Computed values

We ran HSE06 ΔSCF on r2SCAN+rVV10 geometries on an F atom (bonded to Hf of the surface) of reacted SiF4 (split into F3Si (on Hf and O) and F (on Hf)) on F-terminated monoclinic HfO2(001) (7.6 bridging F/nm²) (adsorbed at an areal density of 0.95/nm²) (remark: its lab check passed, but had no case like this; one of several forms of this termination; the surface is metastable, as it has a lower form; other products may be lower) and found that its core-level F 1s binding energy (from the vacuum level of the adsorbate-free surface, calibrated to one measured line) is 689.85 eV.

We ran r2SCAN ΔSCF on r2SCAN+rVV10 geometries on an F atom (in C5HF6O2; bonded to C; one of 6 alike) of reacted hexafluoroacetylacetone (enol) (split into C5HF6O2 (on Ta) and H (on Ta)) on bare θ-TaN(0001), ending in Ta (adsorbed at an areal density of 1.12/nm²) (remark: its lab check passed, but had no case like this; the surface is metastable, as it has a lower form; other products may be lower) and found that its core-level F 1s binding energy (from the Fermi level, calibrated to one measured line) is 687.12 eV.

When an F atom (bonded to C; F-C 1.38 Å; one of 4 alike) of intact adsorbed hexafluorobutadiene on clean (111) surface of aluminum (adsorbed at an areal density of 0.91/nm²) is calculated with RPBE ΔSCF on r2SCAN+rVV10 geometries (remark: its lab check passed, but had no case like this; at best metastable, as a reacted form is lower), the core-level F 1s binding energy (from the Fermi level, calibrated to one measured line) is 685.80 eV.

We ran RPBE ΔSCF on r2SCAN+rVV10 geometries on an F atom (in F5Mo; bonded to Mo; one of 5 alike) of the adsorbed product of the step MoF6 → MoF5* + F* on clean (111) surface of platinum (adsorbed at an areal density of 0.94/nm²) (remark: its lab check passed, but had no case like this; the program warned about the relaxation's electronic state; the product may have lower forms; a charge-transfer final state, so the main line may lie higher) and found that its core-level F 1s binding energy (from the Fermi level, calibrated to one measured line) is 683.24 eV.

We ran PBEsol ΔSCF on r2SCAN+rVV10 geometries on an F atom (bonded to C) of intact adsorbed CF on bare, unpassivated (100) TiN (adsorbed at an areal density of 0.86/nm²) (remark: its lab check passed, but had no case like this; at best metastable, as a reacted form is lower) and found that its core-level F 1s binding energy (from the Fermi level, calibrated to one measured line) is 685.53 eV.

We ran r2SCAN ΔSCF on r2SCAN+rVV10 geometries on an F atom (bonded to Zn of the surface) of reacted NF3 (split into FN (on O) and 2 × F (on Zn)) on unfunctionalized (10-10) face of ZnO in the wurtzite structure (adsorbed at an areal density of 0.75/nm²) (remark: its lab check passed, but had no case like this; other products may be lower; less sure, as electrons probably drifted into a level that the hole pulls down) and found that its core-level F 1s binding energy (from the vacuum level of the adsorbate-free surface, calibrated to one measured line) is 688.08 eV.

When an F atom (in F5Mo; bonded to Mo; F-Mo 1.82 Å) of reacted MoF6 (split into F5Mo (on O and W) and F (on W)) on p(2×1)-O/W(110) (0.5 ML, threefold hollow) (adsorbed at an areal density of 0.88/nm²) is calculated with PBEsol ΔSCF on r2SCAN+rVV10 geometries (remark: its lab check passed, but had no case like this; other products may be lower), the core-level F 1s binding energy (from the Fermi level, calibrated to one measured line) is 684.50 eV.

When an F atom (bonded to Ge of the surface) of reacted SF6 (split into F3S (on Ge), F (on Ge) and 2 × F (on Si)) on clean, dimerized Si0.5Ge0.5(100) with p(2x2) dimer buckling (adsorbed at an areal density of 0.82/nm²) is calculated with r2SCAN ΔSCF on r2SCAN+rVV10 geometries (remark: its lab check passed, but had no case like this; one random arrangement of the alloy; other products may be lower), the core-level F 1s binding energy (from the vacuum level of the adsorbate-free surface, calibrated to one measured line) is 688.92 eV.